DFT results

transition-state theory on rev-vdW-DF2//r2SCAN+rVV10 predicts that the reaction O-Ti(OiPr)3* + H2O → O-Ti(OH)(OiPr)2* + iPrOH (co-reactant's ligand exchange; following O-H* + Ti(OiPr)4 → O-Ti(OiPr)3* + iPrOH; the grafted Ti is bonded to one O and one OH of the surface) on amorphous InGaZnO₄ with 6.9 OH/nm² (1.16 nm² supercell) (remark: r2SCAN+rVV10 missed its lab check on barriers; one patch of a glass that a learned potential made; the products lie above the transition state) has a log10 of the rate of crossing the barrier in s⁻¹ (from the gas at 1 Torr, per free site, 200 °C) of 2.8, a log10 of the rate of crossing the barrier in s⁻¹ (from the gas at 1 Torr, per free site, 300 °C) of 2.6, a log10 of the rate of crossing the barrier in s⁻¹ (from the gas at 1 Torr, per free site, 400 °C) of 2.6, a log10 of the rate constant of crossing the barrier in s⁻¹ (from the adsorbed state, 100 °C) of 1.6, a log10 of the rate constant of crossing the barrier in s⁻¹ (from the adsorbed state, 200 °C) of 3.9 and a log10 of the rate constant of crossing the barrier in s⁻¹ (from the adsorbed state, 300 °C) of 5.4.